RbLaF4 (R-3m)
functional: PET-MAD-S 1.6+D3(BJ) (machine-learned potential)
remark: without LO-TO splitting
top zone-centre optical mode: 415 1/cm

rhombohedral Cs2PtCl3I3 (#160)
functional: PBE
remark: without LO-TO splitting
top zone-centre optical mode: 282 1/cm

tetragonal KO4Br (#88)
functional: PBEsol
remark: without LO-TO splitting
top zone-centre optical mode: 871 1/cm

orthorhombic Ti2CSi (#44)
functional: PET-OMAD-S (machine-learned potential)
remark: without LO-TO splitting
top zone-centre optical mode: 650 1/cm